DFT results

formula, space group, method, O K-edge XLD [Mb], energy of the first O K-edge peak below the conduction band minimum (BSE) [eV]
H2OF3, C2, BSE on r2SCAN, 10.995, 7.8
(HF)2(OF2), Cm, BSE on r2SCAN, 24.336, 9.6